Computed values

At the DD-r2SCAN level, a vacancy on the Hf sublattice (V$_{\mathrm{Hf}}$) in monoclinic hafnia [P2$_{1}$/c, monoclinic] (spin magnetic moments of 1 and 0 μB in charge states -1 and -2, respectively, metastable in charge state -2) (remark: one charge is never the lowest (negative U); one vibration describes it poorly; the host also self-traps holes; such barriers missed their lab check, and real ones can be far lower) shows a ΔE$_{b}$ for h⁺ capture (Marcus), initial charge state -2 of 0.12 eV. At the HSE level, interstitial Mn diffusion in sinoite (disilicon dinitride oxide) (path: the lowest for long-range travel along one line, charge +2) (remark: the supercell may bias an open shell's anisotropy; not checked against measurements) shows a strain derivative of the migration barrier for biaxial strain in the (001) plane (tensile positive) of -110 meV/% and a strain coefficient of the migration energy under uniaxial tension along [100] of 29 meV/%. According to PBEsol ΔSCF on r2SCAN+rVV10 geometries, a surface O atom (bonded to Ga, and to Si of the adsorbate; 0.1 Å above the adsorbate-free surface's top heavy atom) beside the adsorbed product of the step O-H* + SiH3(NiPr2) → O-SiH3* + HNiPr2 on amorphous InGaZnO$_{4}$ with 6.9 OH groups/nm² (adsorbate coverage of 0.86 per nm²) (remark: its lab check passed, but had no case like this; one small patch, and a learned potential made the glass; the surface is metastable, as it has a lower form; the product may have lower forms) has a binding energy E$_{b}$ of the oxygen 1s level with respect to the vacuum level of the surface without adsorbates (calibrated to one measured line) of 536.10 eV and an E$_{B}$(O 1s) − E$_{B}$(substrate O 1s) of 1.45 eV. At the r2SCAN+rVV10 level, the reaction Hf(NMe2)4 → Hf(NMe2)3* + NMe2* (Hf(NMe2)4 = tetrakis(dimethylamido)hafnium) at a full inhibitor layer of butanoic acid (bound by nPrCOOH → C4H7O2* + ½ H2; 6.3 per nm²), less one molecule per cell, on clean Ru(0001) surface (cell footprint 1.57 nm²) (remark: not checked against measurements; from a constrained structure, not a true saddle) shows a ΔE‡ relative to the separated reactants of 3.89 eV, an activation barrier from the adsorbed state of 4.50 eV and a ΔE$_{TS}$ = E$_{TS}$(with inhibitor) − E$_{TS}$(without inhibitor), best site on each surface of 7.09 eV. According to r2SCAN on HSE06 geometries, the O-C pair (O$_{\mathrm{i}}$–C$_{\mathrm{N}}$) in β-silicon nitride (charge +2, spin 1/2, on the N site with 3 Si at a mean 1.73 Å, about C1 symmetry, nucleus: C with 1 O at 1.38 Å, 1 N at 1.46 Å and 1 Si at 1.85 Å, part of the defect and with the most spin) (remark: in a test radical the isotropic part was over 25% off the all-electron value) has an A$_{iso}$(¹³C) of 182 MHz and a ¹³C anisotropic hyperfine parameter b (A∥ = a + 2b) of 80.4 MHz. At the LAK + Landauer transport level, Ag_Al substitution at the Σ3 (112)[1$\bar{1}$0] STGB in CsCl-type NiAl (solute coverage of 1.24 nm⁻²) (remark: the same calculation in r2SCAN missed its lab check on pure metals' clean boundaries; may not be converged) shows a RA_doped − RA_clean of 0.027 fΩ m², a specific resistance (resistance × area) of 0.333 fΩ m², a mean electron reflection probability of 25.8 % and a Landauer conductance per unit area of 0.7757 ×10¹⁵ S/m². At the r²SCAN level, an O atom (bonded to 1 Ga and 2 Zn; 1.63 Å from the defect) at interstitial H (charge -1; as a hydroxyl; nearest metals Zn at 2.3 Å, Zn at 2.3 Å, Zn at 2.5 Å, In at 2.6 Å and Ga at 2.7 Å) in a-In–Ga–Zn–O with cation ratio In:Ga:Zn = 5:1:6 (remark: not checked against measurements; a learned potential made the glass; it may ionize in a larger cell; metals trap two of the electrons, and in HSE06 such forms are almost never as stable as charge +1; includes a lasting rearrangement of the glass; without the cell's charged background, about 0.2 eV higher per unit of positive charge; with the core hole its sign may differ) shows an initial-state oxygen 1s core-electron binding energy minus its mean value in the film without defects of -0.08 eV and an O 1s binding energy shift in the initial-state approximation, relative to the same atom without the defect of 0.13 eV. According to r2SCAN-D4//PBE0-D3(BJ), the gas-phase reaction Zr(N(CH3)2)3Cp → Zr(N(CH3)2)3 + Cp (remark: not checked against measurements) has a reaction enthalpy Δ$_{r}$H at T = 298 K of 379.6 kJ/mol. According to HSE, polar orthorhombic (Pca21) Hf0.75Zr0.25O2 with Sr on 6.25% of the cation sites and compensating vacancies on 3.12% of the O sites (stress-free, one quasi-random Hf23Zr7Sr2O62 cell, single domain, axis 1 the long one and 3 along the polarization as counted from fluorite) (remark: not checked against measurements) has a piezoelectric modulus e$_{33}$ of -1.22 C/m2, a piezoelectric modulus e$_{31}$ of -1.51 C/m2, a piezoelectric modulus e$_{32}$ of -1.65 C/m2, a piezoelectric modulus e$_{15}$ of -0.41 C/m2 and a piezoelectric modulus e$_{24}$ of 0.42 C/m2. According to rev-vdW-DF2//r2SCAN+rVV10, the reaction Hf(NMe2)* + F* + HNMe2(g) → Hf(NMe2)2* + HF(g) at a top Hf atom (originally bonded to 6 F) on amorphous HfF4 (1.39 nm² cell) (remark: not checked against measurements; one site of one small amorphous model) has a reaction energy of the ligand's uptake of 1.15 eV. At the RPBE on r2SCAN+rVV10 geometries level, a wurtzite GaN(0001) capacitor with short-circuited Cr(110) electrodes (8 cation planes thick, bcc Cr strained to fit the film, single domain) (remark: the same calculation in HSE06 missed its lab check; an interface reacted; sensitive to spin; carriers spilled into the film in r2SCAN+rVV10, so barriers and fields reflect a pinned band edge, not the interface; in GaN, electron barriers came out too high and hole barriers too low) shows an n-type SBH (polarization away from the interface) of -0.23 eV, an electron barrier Φ$_{e}$ at the interface with positive bound polarization charge of 1.22 eV, a hole SBH at the interface on the tail side of the polarization vector of 2.22 eV and a Φ$_{p}$ (P pointing toward the interface) of 0.77 eV. According to PW6B95-D3(BJ)//ωB97X-D3(BJ), the metathesis reaction ZrCl$_{4}$ + Al(C$_{2}$H$_{5}$)$_{3}$ → Zr(C$_{2}$H$_{5}$)Cl$_{3}$ + Al(C$_{2}$H$_{5}$)$_{2}$Cl in the gas phase (remark: not checked against measurements) has an enthalpy change of the reaction at 298 K of 4.8 kJ/mol. According to r²SCAN, Zn-site Hf (Hf$_{\mathrm{Zn}}$) in wurtzite zinc oxide [P6$_{3}$mc, hexagonal] (defect charge of +2) has an O Bader charge averaged over 4 atoms located 2.0 Å from the center of the defect of -1.29 e, an O Bader charge (one atom, 3.0 Å from the defect center) of -1.30 e, a Zn Bader charge averaged over 9 atoms located 3.3 Å from the center of the defect of 1.28 e and a Zn Bader charge (one atom, 3.4 Å from the defect center) of 1.28 e. At the PBEsol + Landauer transport level, the C11b MoSi2(110) / CsCl-type RhAl(110) junction (stacking from bottom to top, 8:11 coincidence cell, strain ≤ 2.2%, close-packed rows rotated by 13° from one crystal to the next) (remark: the same calculation in r2SCAN missed its lab check on sharp joins of pure metals; an idealized interface; sensitive to the cell, as the crystal has few channels) shows a specific resistance (resistance × area) of 15.2 fΩ m², a mean electron reflection coefficient for incidence from the bottom MoSi$_{2}$ layer of 58.2 %, a mean reflection probability, electrons incident from upper RhAl of 88.7 % and a Landauer conductance per unit area of 0.04830 ×10¹⁵ S/m². According to HSE06+rVV10 on r2SCAN+rVV10 geometries, Sn adatom on free-standing N-doped monovacancy graphene, with the 3 atoms around the C vacancy replaced by N (remark: the same calculation in r2SCAN+rVV10 missed its lab check) has a binding energy at the global-minimum site with respect to the free atom, positive if bound of 4.57 eV, an E$_{TS}$ − E$_{free}$ atom for penetration through the sheet of 0.95 eV, an energy of the lowest-energy site referenced to the adatom on the pristine sheet of -4.12 eV and an energy relative to an adatom on the pristine sheet at the transition state for passing through of 1.41 eV. According to PBE0-D4//rev-vdW-DF2, the sublimation reaction 2 AlCl3(s) → Al2Cl6(g) (layered C2/m structure, 2 f.u. per primitive cell) (remark: the same calculation in rev-vdW-DF2 missed its lab check on differences between like compounds) has a static-lattice sublimation energy of 137.2 kJ/mol and a ΔH$_{sub}$(298 K) of 133.4 kJ/mol. At the r2SCAN with HSE06 band edges level, Si-site K (K$_{\mathrm{Si}}$) in GeSi$_{3}$ [P$\bar{4}$m2, tetragonal] (ordered alloy, Wyckoff position 2g with 2 Si and 2 Ge neighbors at an average distance of 2.38 Å) (remark: this method missed its lab check) shows a (0/+1) CTL above the VBM of 0.27 eV and a (0/+1) CTL below the CBM of 0.65 eV. At the LC-ωPBE-D3(BJ)/SMD//B3LYP-D4 level, the reaction Si(SiH$_{3}$)$_{2}$(OH)-SiH$_{3}$ + F⁻ (Si-Si cleavage, aqueous, Si cluster model) (4 extra explicit H2O, [etchant] = 1 M, associative pathway) (remark: this method missed its lab check; the change with temperature is unreliable) shows a log10 of the Eyring rate constant per bond (s⁻¹) at 80 °C and 1 M etchant of -1.6. At the RPBE on r2SCAN geometries level, vacancy-assisted Si migration in Zr (zirconium) [P6$_{3}$/mmc, hexagonal] (occupying the Zr lattice site, associated with a missing Zr atom) (remark: the same calculation in r2SCAN missed its lab check on differences between solutes) shows an intrinsic diffusion activation energy (equilibrium vacancies) of 3.06 eV and a diffusion activation energy at constant vacancy concentration of 1.01 eV. According to B2GP-PLYP-D3(BJ)//ωB97X-D3(BJ), the gas-phase dissociative electron attachment e⁻ + SnClBr → SnCl + Br⁻ (remark: not checked against measurements) has a 0 K thermochemical threshold energy of 0.16 eV. According to r²SCAN, tetragonal (P42/nmc) ZrO2 with In on 3.12% of the cation sites and Nb on 3.12% of the cation sites (stress-free, one quasi-random Zr30InNbO64 cell) (remark: not checked against measurements) has a pseudocubic lattice parameter, shortest axis of 5.092 Å, a pseudocubic lattice parameter b$_{pc}$, with a$_{pc}$ ≤ b$_{pc}$ ≤ c$_{pc}$ of 5.093 Å and a largest pseudocubic lattice parameter of 5.238 Å. At the r2SCAN+rVV10 level, the reaction NH3(g) → NH2* + H* (dissociative adsorption; NH2 goes to the Ga atom and H to the N atom) at two bonded surface atoms (bare Ga and bare N) on clean Al$_{0.5}$Ga$_{0.5}$N(10$\bar{1}$0) surface (cell cross-section 1.27 nm² parallel to the surface) (remark: this method missed its lab check on barriers; one random arrangement of the alloy; the adsorbed state is at another site) shows an activation energy from the adsorbed state of 1.16 eV. At the r2SCAN on r2SCAN+rVV10 geometries level, one triplet O2 molecule in amorphous SiBCN containing 8 atomic percent hydrogen (modeled as Si$_{28}$B$_{24}$N$_{54}$C$_{8}$H$_{10}$) (guest in the most stable position of one cell, its centre 3 Å from the nearest atom of the empty glass, nearest guest–host pair O–H at 2.94 Å) (remark: not checked against measurements; the glass is a bond-switching model; bonds of the glass change; the search can miss sites where the gas takes an electron or reacts; counted from a lower form of the glass) shows a gas insertion energy E$_{ins}$ (w.r.t. the free gas, negative for binding) of -0.09 eV. According to rev-vdW-DF2, Ir(211): cyclo[CH$_{2}$CH$_{2}$CH$_{2}$CH$_{2}$CH$_{2}$]* → cyclo[CH$_{2}$CH$_{2}$CH$_{2}$CH$_{2}$CH]* + H* (remark: this method missed its lab check) has an activation energy from the adsorbed reactant of 0.31 eV and an E$_{a}$,app (from the gas-phase reactant) of -0.43 eV.